Calculated properties

* tetragonal Br6PbPt (I-4, tetragonal): hybrid DFT (HSE06) calculated least direct gap 2.17 eV